[r2SCAN] Sr11In3Al4 (Fm-3m): C11 = 43.0 GPa, C12 = 17.5 GPa, C44 = 18.7 GPa